formula & case & theory & substitution energy [eV] \\
\hline
Cr3Si-type Mo$_3$Sn & Mn$_{\mathrm{Mo}}$ defect, 1/24 substitution & MACE-MPA-0 (machine-learned potential) & 0.40 \\